First-principles data

r2SCAN + Landauer transport gives B at the Σ5 (310)[001] symmetric tilt grain boundary in fcc Rh (interstitial, 1.09 solute atoms per nm²) (remark: this method missed its lab check on pure metals' clean boundaries; may not be converged) a solute-induced increase in specific grain boundary resistance of 0.006 fΩ m², a RA of 0.531 fΩ m², a mean probability of electron backscattering at the interface of 55.6 % and a ballistic Landauer conductance per unit area of 1.049 ×10¹⁵ S/m². binary-encounter-Bethe (BEB) theory on Hartree-Fock orbitals with an ωB97M-V threshold predicts that gaseous TiOF2 (name: difluorooxotitanium) (remark: not checked against measurements; its ionization threshold is unsure; Hartree-Fock's electronic state may differ from DFT's) has a Maxwellian electron-impact ionization rate coefficient at Te = 2 eV of 2.9e-17 m³/s, a Maxwellian electron-impact ionization rate coefficient at Te = 3 eV of 3.9e-16 m³/s, a Maxwellian electron-impact ionization rate coefficient at Te = 5 eV of 3.8e-15 m³/s and a Maxwellian electron-impact ionization rate coefficient at Te = 10 eV of 2.8e-14 m³/s. ωB97M-V without VV10//ωB97X-D3(BJ) predicts that gaseous ZrCp(OH)3 (name: (cyclopentadienyl)trihydroxozirconium) (remark: not checked against measurements) has a mean static electronic polarizability volume α′ of 15.2 Å³. r2SCAN+rVV10 gives the removal of one surface atom as ZnBr2(g) on initially bare wurtzite ZnO(10-10) after replacing 6.0 O per nm² by 2 Br apiece (A = 1.34 nm² per surface cell) (remark: not checked against measurements; an upper bound) a lowest removal energy found among the sites, with any ligands supplied by the surface of 1.54 eV. rev-vdW-DF2 predicts that a 6-atom Ir cluster on bare α-MoO3(010) (unreacted with the surface) (remark: the same calculation in r2SCAN+rVV10 missed its lab check; the flat form isn't level) has an energy of the heaped or upright form less the flat-lying form of -0.30 eV. TASK predicts that N-decorated O vacancy near the interface of amorphous HfO₂ on amorphous In₃GaZn₂O₈ (distance from interface 1 into the amorphous HfO₂: 0.1 Å) (remark: one site in one model; a metastable level in HSE06; the same calculation in HSE06 missed its lab check) has a defect level (+2/+1) above EV of a-In₃GaZn₂O₈ of 0.11 eV, a defect level (+1/0) above EV of a-In₃GaZn₂O₈ of 1.07 eV and a defect level (0/-1) above EV of a-In₃GaZn₂O₈ of 0.66 eV. hybrid DFT (HSE06) predicts that Zn_Ga in beta-gallia (C2/m) (charge +1, spin 1, on the Ga site with 4 O at a mean 1.84 Å, about Cs symmetry, nucleus: Zn with 4 O at 1.85 to 2.01 Å, part of the defect, 2.01 Å from the atom with the most spin) (remark: the isotropic part lacks core polarization) has a ⁶⁷Zn isotropic hyperfine interaction A_iso of -12.5 MHz and a ⁶⁷Zn dipolar hyperfine coupling T (A∥ = a_iso + 2T) of 0.65 MHz. r2SCAN+rVV10 gives w-ZnO:Mg with Mg at 50% of cation sites, located in every other (0001) cation plane (unstrained single-domain Zn₂₄Mg₂₄O₄₈ supercell) (remark: not checked against measurements) an e33 of 1.56 C/m², an e31 of -0.63 C/m², an e15 of -0.46 C/m² and an effective thin-film piezoelectric coefficient e31,f of -1.56 C/m². DFT (r2SCAN) predicts that an O atom (bonded to 3 In and 1 Zn; 2.61 Å from the defect) at an O vacancy (charge 0; the missing O was bonded to 1 In and 2 Ga; nearest metals Ga at 1.4 Å, Ga at 1.5 Å, In at 2.3 Å, In at 3.3 Å and In at 3.7 Å) in non-crystalline InGaZnO₄ formed by cooling at 270 kelvin per picosecond (remark: not checked against measurements; a learned potential made the glass; includes a lasting rearrangement of the glass; with the core hole its sign may differ) has an initial-state O 1s core-level binding energy shift relative to the O average in the defect-free film of -0.10 eV and an O 1s BE shift (initial state only, same atom, defective minus pristine) of 0.25 eV. ωB97M-V//ωB97X-D3(BJ) gives the gas-phase dissociation Mo(EtCp)H2⁻ → MoH2 + EtCp⁻ (remark: not checked against measurements; a ground state's spin is unsure) a fragmentation energy at 0 K of 2.90 eV. HISS gives Co_Si in zinc-blende SiGe (ordered alloy, total magnetic moment 1 μB for q = 0 and 2 μB for q = -1) (remark: may be a broken-symmetry spin state) a total mass-weighted distortion ΔQ (0/-1) of 1.64 amu^½ Å and a largest atomic displacement between the 0 and -1 charge states of 0.08 angstrom. ωB97X-D3(BJ) predicts that gaseous ZnFCl⁻ (doublet, anion of: chlorofluorozinc) has a Zn–F interatomic distance of 1.873 angstrom, a Zn–Cl interatomic distance of 2.291 angstrom and a ∠Cl–Zn–F of 118 degrees.